First-principles data

Within r²SCAN, a Ga atom (bonded to 5 O; 2.65 Å from the defect) at interstitial H (charge +1; as a hydroxyl; nearest metals Ga at 2.4 Å, Ga at 2.7 Å, Ga at 3.1 Å, Ga at 3.3 Å and Ga at 3.3 Å) in Ga2O3 in the amorphous phase (remark: such values missed their lab check; a learned potential made the glass) is found to have a ⁷¹Ga QCC (C_Q) of -20.2 MHz and an EFG asymmetry parameter η of 0.24.
A Ga atom (bonded to 4 O; 3.86 Å from the defect) at an O vacancy with one H 3.2 Å away (charge -1; as H on metal; the missing O was bonded to 3 Ga; the metals nearest to the vacant site are Ga at 1.6 Å, In at 1.8 Å, Ga at 2.1 Å, Ga at 3.1 Å and Ga at 3.4 Å) in amorphous InGaO_x (In/Ga = 1/5) was studied in HSE06 on r²SCAN geometries (remark: such values missed their lab check; a learned potential made the glass; metals trap two of the electrons, and in HSE06 such forms are almost never as stable as charge +1), where its ⁷¹Ga QCC (C_Q) equals 7.3 MHz.
A Ga atom (bonded to 5 O; to 4 O without the defect; 3.44 Å from the defect) at interstitial H (charge +1; as a hydroxyl; nearest metals Ga at 2.4 Å, Ga at 2.4 Å, Ga at 2.6 Å, Zn at 2.7 Å and Zn at 3.1 Å) in amorphous GaZnO_x (Ga/Zn = 5/1) was studied in r²SCAN (remark: such values missed their lab check; a learned potential made the glass), where its ⁷¹Ga QCC (C_Q) equals -5.6 MHz and its EFG asymmetry parameter η equals 0.51.
Within LAK on r²SCAN geometries, a Ga atom (bonded to 4 O; 3.73 Å from the defect) at an O vacancy (charge +2; the missing O was bonded to 2 Ga and 1 Zn; nearest metals Ga at 1.8 Å, Zn at 2.3 Å, Ga at 2.4 Å, Ga at 3.1 Å and Ga at 3.1 Å) in amorphous Ga-Zn oxide (Ga:Zn = 2:1) (remark: such values missed their lab check; a learned potential made the glass) is found to have a ⁷¹Ga QCC (C_Q) of -16.2 MHz.